compound & case & functional & mean Bader charge of Hf [e] & mean Bader charge of O [e] \\
\hline
tetragonal HfO$_2$ (P42/nmc) & pinned to the (001) surface mesh of the polar phase at -3% biaxial strain, own lowest-energy film orientation & r²SCAN+rVV10 & 2.73 & -1.37 \\